AgYTe₂ (P3̄m1) was studied in PBEsol, where its lowest optical phonon at the zone centre (negative if imaginary) equals 59.99 cm⁻¹.

B20 AlPt (P2₁3) (+0.8% biaxial strain in the (111) plane) was studied in EAM (force field), where its lowest optical phonon at the zone centre (negative if imaginary) equals 45.20 cm⁻¹.

AlMg₂CuS₄ (I4̄) was studied in r²SCAN+D4, where its lowest optical phonon at the zone centre (negative if imaginary) equals 95.08 cm⁻¹, its mean electronic relative permittivity equals 4.718, its long-wavelength refractive index (mean over directions) equals 2.172 and its birefringence (extraordinary less ordinary index) equals 0.030.

Within PET-OMat-S (machine-learned potential), GaNaO₂ (R3̄m) (+1% biaxial strain in the (0001) plane) is found to have a lowest optical phonon at the zone centre (negative if imaginary) of 158.1 cm⁻¹.

Within r²SCAN, YP₅ (P2₁/m) (+0.8% uniaxial strain along [010]) is found to have a lowest optical phonon at the zone centre (negative if imaginary) of 103.6 cm⁻¹.

Sr2MgZn (P4/mmm) (+1.12% shear strain between [100] and [001]) was studied in HISS, where its lowest optical phonon at the zone centre (negative if imaginary) equals 75.84 cm⁻¹.

Within HSE06, TaSiGe (P3₂12) is found to have a lowest optical phonon at the zone centre (negative if imaginary) of 94.72 cm⁻¹.

ScPO4 (Cmmm) was studied in r²SCAN, where its lowest optical phonon at the zone centre (negative if imaginary) equals 133.9 cm⁻¹.